Within HSE06, Y on Al's site next to Zr on Al's site in alpha-Al2O3 in R-3c (in its lowest form at each charge) (remark: the supercell may bias an open shell's anisotropy; not checked against measurements) is found to have a formation energy sensitivity to equibiaxial tensile strain in the (001) plane for the defect with charge 0, ∂E_form/∂ε of -802 meV/% and a dE_f/dε (uniaxial stress ∥ [100], tensile ε > 0, q = 0) of -281 meV/%. Chromium on the tin site in rutile SnO2 in P42/mnm (in its lowest form at each charge) was studied in DD-r²SCAN (remark: the supercell may bias an open shell's anisotropy; not checked against measurements), where its formation energy sensitivity to equibiaxial tensile strain in the (001) plane for the defect with charge 0, ∂E_form/∂ε equals 127 meV/% and its dE_f/dε (uniaxial stress ∥ [100], tensile ε > 0, q = 0) equals 25 meV/%.